Computed values

Task: estimate the r2SCAN meta-GGA result for Rh_i^0 in Ge2 Hf1 Rh3 (space group P63/mmc, #194) (36-atom supercell).
Answer: D(E) averaged from about 0.4 eV below to about 0.4 eV above EF 0.359 states/eV per atom

Task: estimate the r2SCAN+SOC result for V_Ca^0 in Ca2 N2 Rh1 (space group I4/mmm, #139) (25-atom supercell).
Answer: D(E) averaged from about 0.4 eV below to about 0.4 eV above EF 0.630 states/eV per atom

Task: estimate the DFT (PBEsol) result for Ir3PtGe4 (space group Pm).
Answer: D(E) averaged from about 0.4 eV below to about 0.4 eV above EF 0.379 states/eV per atom

Q: What does DFT (PBEsol) give for Sc_Zr (15-fold site) in Al1 N1 Zr3 (space group Cmcm, #63) (1/18 substitution)?
A: The D(E) averaged from about 0.4 eV below to about 0.4 eV above EF is 0.626 states/eV per atom.

Task: estimate the DFT (PBEsol) result for Ti substituting for Zr in ZrPd5As (space group P4/mmm) (1 in 4).
Answer: D(E) averaged from about 0.4 eV below to about 0.4 eV above EF 0.435 states/eV per atom

Q: What does HSE06 hybrid DFT give for In_Au^0 in Au1 In1 Ni2 (space group P4/mmm, #123) (32-atom supercell) (remark: doubtful: the average over energy may be far from the value at the Fermi level itself, and can even change the other way)?
A: The D(E) averaged from about 0.4 eV below to about 0.4 eV above EF is 0.270 states/eV per atom.

Q: What does DFT (PBEsol) give for Pd_Al in D0c Pt3Al (1/8 substitution)?
A: The D(E) averaged from about 0.4 eV below to about 0.4 eV above EF is 0.743 states/eV per atom.

Task: estimate the HSE06 hybrid DFT result for Ru_Pt in 1T-PtSe2 (space group P-3m1, #164) (1/9 substitution).
Answer: D(E) averaged from about 0.4 eV below to about 0.4 eV above EF 0.202 states/eV per atom

Q: What does HSEsol give for Fe1 Mn3 Sc2 (space group P63/mmc, #194)?
A: The D(E) averaged from about 0.4 eV below to about 0.4 eV above EF is 0.739 states/eV per atom, the spin polarisation in the vicinity of the Fermi level is -65.28 % and the largest local spin magnetic moment μ_spin is 2.671 Bohr magnetons.

Task: estimate the WC result for Al6 La2 Pd5 Pt3 (space group Pm, #6).
Answer: D(E) averaged from about 0.4 eV below to about 0.4 eV above EF 0.471 states/eV per atom

Q: What does DFT (PBEsol) give for As_Pd^0 in As1 Pd2 Sc5 (space group Fmmm, #69) (32-atom supercell)?
A: The D(E) averaged from about 0.4 eV below to about 0.4 eV above EF is 0.998 states/eV per atom.

Task: estimate the r2SCAN meta-GGA result for Ta3Si2 (space group P4/mbm).
Answer: D(E) averaged from about 0.4 eV below to about 0.4 eV above EF 0.491 states/eV per atom

Task: estimate the BEEF-vdW result for Co1 Rh1 V6 (space group Pm-3, #200).
Answer: D(E) averaged from about 0.4 eV below to about 0.4 eV above EF 1.058 states/eV per atom

Task: estimate the r2SCAN+rVV10 result for V_Au^0 (next to 3 Au, 3 In and 5 Ni) in Au3 In3 Ni3 Pd1 (space group P3m1, #156) (30-atom supercell).
Answer: D(E) averaged from about 0.4 eV below to about 0.4 eV above EF 0.564 states/eV per atom

Q: What does optB88-vdW give for La_Sr in Hg1 Sn1 Sr1 (space group Cmc21, #36) (1/8 substitution)?
A: The D(E) averaged from about 0.4 eV below to about 0.4 eV above EF is 0.389 states/eV per atom.

Q: What does r2SCAN+rVV10 give for Ni_Fe^0 in Fe2 Ni3 Pt3 (space group Pmmm, #47) (32-atom supercell)?
A: The D(E) averaged from about 0.4 eV below to about 0.4 eV above EF is 0.654 states/eV per atom, the spin polarisation in the vicinity of the Fermi level is -58.68 %, the net magnetic moment of the simulation cell (spin only) is 39.12 Bohr magnetons and the largest local spin magnetic moment μ_spin is 3.430 Bohr magnetons.

Q: What does HSE06 hybrid DFT give for H_i^0 in C1 Cr1 Ga1 Ta1 (space group P-6m2, #187) (32-atom supercell)?
A: The D(E) averaged from about 0.4 eV below to about 0.4 eV above EF is 0.275 states/eV per atom, the spin polarisation in the vicinity of the Fermi level is 35.67 %, the net magnetic moment of the simulation cell (spin only) is 18.56 Bohr magnetons and the largest local spin magnetic moment μ_spin is 2.359 Bohr magnetons.

Q: What does DFT (PBEsol) give for P_Pd in hexagonal PdTe (1/16 substitution)?
A: The D(E) averaged from about 0.4 eV below to about 0.4 eV above EF is 0.518 states/eV per atom.

Q: What does r2SCAN meta-GGA give for Au1 Cu1 La1 Pt1 (space group Cmc21, #36)?
A: The D(E) averaged from about 0.4 eV below to about 0.4 eV above EF is 0.364 states/eV per atom and the formation energy referenced to the Cmcm phases of LaAuCu2 and LaAuPt2 is -103.6 meV per atom.

Q: What does DFT (PBEsol) give for O_i^0 in Au4 Cu2 Sr3 (space group C2/m, #12) (27-atom supercell)?
A: The D(E) averaged from about 0.4 eV below to about 0.4 eV above EF is 0.343 states/eV per atom.

Task: estimate the MS-PBEl result for Ni_Pt (site 1 of 2) in Al16 Pt7 Ti6 (space group Fm-3m, #225) (1/7 substitution).
Answer: D(E) averaged from about 0.4 eV below to about 0.4 eV above EF 0.334 states/eV per atom

Task: estimate the MS2 result for N_i^0 in C1 Mo1 N1 Ta1 (space group P3m1, #156) (32-atom supercell).
Answer: D(E) averaged from about 0.4 eV below to about 0.4 eV above EF 0.312 states/eV per atom

Q: What does DFT-LDA give for Co_Cu in orthorhombic Cu2GeSe3 (x_Co = 10%)?
A: The D(E) averaged from about 0.4 eV below to about 0.4 eV above EF is 0.274 states/eV per atom, the spin polarisation in the vicinity of the Fermi level is -24.33 %, the net magnetic moment of the simulation cell (spin only) is 2.179 Bohr magnetons and the largest local spin magnetic moment μ_spin is 1.793 Bohr magnetons.

Task: estimate the DFT (PBEsol) result for V_Ti^0 in Ag1 Cu4 Ti1 (space group F-43m, #216) (24-atom supercell).
Answer: D(E) averaged from about 0.4 eV below to about 0.4 eV above EF 0.608 states/eV per atom